Crystal	Space group	System	Functional	net spin magnetisation per cell [μB]	Highest spin moment of any atom [μB]
Cu4MnSi2S7	P1	neutral S vacancy (site 2 of 4), 28-atom cell	r2SCAN+rVV10	10	4.401
Mg2SiO4	Cmc21	Ir substituting for Mg (4-fold site), 1 in 12	PBEsol	1	0.538
tetragonal TaMnNi14	P4/mmm	V(Ni)^{0} (site 2 of 5), 32-atom cell	HSE06	22.84	3.931
monoclinic ordered Mg0.4Zn0.6O	Cm	Mn(Zn) (site 1 of 2), 1 in 9	r2SCAN	5	4.404